Calculated properties

Compound; System; Method; Density of states within about 0.2 eV of the Fermi level [states/eV per atom]
titanium iridium oxide TiIrO4; (100) surface slab, about 10 Å thick ({110} on the underlying tetragonal axes), with S for the outermost O; DFT-r2SCAN; 0.548